Computed values

Crystal, Symmetry, Case, Method, Average DOS within approximately ±0.4 eV of the Fermi level [states/eV per atom]
monoclinic Pt4S2Se3Te3, Pm, "substitutional I on the Te site (site 2 of 3), 16.7% I", r2SCAN+D3(BJ), 0.305